Computed values

Cs2SnI6 [Fm-3m] by DFT-PBEsol -> bulk elastic modulus 12 GPa